Formula, System, Functional, Remark, Intrinsic coercive field from the path's steepest slope (forward) [MV/cm], Intrinsic coercive field from the path's steepest slope (backward) [MV/cm]
"Sn-substituted Pca2₁ HfO₂, 6.25% of cation sites", "(111) film at +2% biaxial strain, one quasi-random Hf30Sn2O64 cell, uniform polarization reversal through the tetragonal structure", DFT (PBEsol), the same calculation in r2SCAN+rVV10 missed its lab check; the tetragonal structure is distorted; real films switch at far lower fields, 12.6, 17.6
"gallium-doped ZrO₂ in the polar Pca2_1 phase, Ga on 6.25% of cation sites with compensating V_O on 1.56% of O sites", "(111) film at -1% biaxial strain, one quasi-random Zr30Ga2O63 cell, uniform polarization reversal with oxygen crossing the cation planes, through Pbcm", DFT-LDA, the same calculation in r2SCAN+rVV10 missed its lab check; the polar phase is strongly distorted; real films switch at far lower fields, 14.9, 13.5
"beryllium-doped ZrO₂ in the polar Pca2_1 phase, Be on 3.12% of cation sites with compensating V_O on 1.56% of O sites", "(111) film at -2% biaxial strain, one quasi-random Zr31BeO63 cell, uniform polarization reversal with oxygen crossing the cation planes, through Pbcm", DFT (PBEsol), the same calculation in r2SCAN+rVV10 missed its lab check; real films switch at far lower fields, 18.9, 11.8
polar orthorhombic (Pca21) Hf₀.₅Zr₀.₅O₂, "(011) film at +1% biaxial strain, one quasi-random Hf16Zr16O64 cell, uniform polarization reversal through the tetragonal structure", DFT-LDA, the same calculation in r2SCAN+rVV10 missed its lab check; real films switch at far lower fields, 14.5, 14.5
"yttrium-doped HfO₂ in the polar Pca2_1 phase, Y on 12.5% of cation sites with compensating V_O on 3.12% of O sites", "(001) film at 0% biaxial strain, one quasi-random Hf28Y4O62 cell, uniform polarization reversal with the polar and spacer layers swapping roles", DFT-LDA, the same calculation in r2SCAN+rVV10 missed its lab check; real films switch at far lower fields, 8.4, 1.7
"scandium-doped HfO₂ in the polar Pca2_1 phase, Sc on 6.25% of cation sites with compensating V_O on 1.56% of O sites", "(111) film at -1% biaxial strain, one quasi-random Hf30Sc2O63 cell, uniform polarization reversal through the tetragonal structure", r2SCAN meta-GGA, the same calculation in r2SCAN+rVV10 missed its lab check; real films switch at far lower fields, 15.8, 13.5
polar Pca2₁ phase of HfO₂ with 3.12 cat.% Sr and 6.25 cat.% Ta, "stress-free, one quasi-random Hf29Ta2SrO64 cell, uniform polarization reversal with oxygen crossing the cation planes, through Pbcm", DFT (PBEsol), the same calculation in r2SCAN+rVV10 missed its lab check; real films switch at far lower fields, 18.9, 19.8
polar orthorhombic (Pca21) HfO2 with Al on 6.25% of the cation sites and W on 3.12% of the cation sites, "stress-free, one quasi-random Hf29Al2WO64 cell, uniform polarization reversal with oxygen crossing the cation planes, through Pbcm", r2SCAN+rVV10, this method missed its lab check; real films switch at far lower fields, 16.4, 16.8
"lutetium-doped ZrO₂ in the polar Pca2_1 phase, Lu on 6.25% of cation sites with compensating V_O on 1.56% of O sites", "(001) film at -2% biaxial strain, one quasi-random Zr30Lu2O63 cell, uniform polarization reversal through the tetragonal structure", DFT (PBEsol), the same calculation in r2SCAN+rVV10 missed its lab check; real films switch at far lower fields, 7.6, 7.1
Sr-Ge co-doped wurtzite GaN with 8.33% Sr and 8.33% Ge on the cation sites, "stress-free, one quasi-random Ga40Sr4Ge4N48 cell, uniform polarization reversal through the layered hexagonal structure", r2SCAN meta-GGA, the same calculation in r2SCAN+rVV10 missed its lab check; real films switch at far lower fields, 44.3, 44.9
polar orthorhombic (Pca21) HfO2 with Be on 3.12% of the cation sites and compensating vacancies on 1.56% of the O sites, "(111) film at -2% biaxial strain, one quasi-random Hf31BeO63 cell, uniform polarization reversal with oxygen crossing the cation planes, through Pbcm", r2SCAN+rVV10, this method missed its lab check; real films switch at far lower fields, 23.0, 17.1
"yttrium-doped HfO₂ in the polar Pca2_1 phase, Y on 6.25% of cation sites with compensating V_O on 1.56% of O sites", "(111) film at +2% biaxial strain, one quasi-random Hf30Y2O63 cell, uniform polarization reversal with oxygen crossing the cation planes, through Pbcm", DFT (PBEsol), the same calculation in r2SCAN+rVV10 missed its lab check; real films switch at far lower fields, 20.2, 19.1
polar orthorhombic (Pca21) Hf0.5Zr0.5O2 with Gd on 12.5% of the cation sites and compensating vacancies on 3.12% of the O sites, "(111) film at 0% biaxial strain, one quasi-random Hf14Zr14Gd4O62 cell, uniform polarization reversal with oxygen crossing the cation planes, through Pbcm", DFT (PBEsol), the same calculation in r2SCAN+rVV10 missed its lab check; real films switch at far lower fields, 22.2, 27.5
"neodymium-doped HfO₂ in the polar Pca2_1 phase, Nd on 6.25% of cation sites with compensating V_O on 1.56% of O sites", "(001) film at 0% biaxial strain, one quasi-random Hf30Nd2O63 cell, uniform polarization reversal with the polar and spacer layers swapping roles", r2SCAN meta-GGA, the same calculation in r2SCAN+rVV10 missed its lab check; real films switch at far lower fields, 15.2, 9.8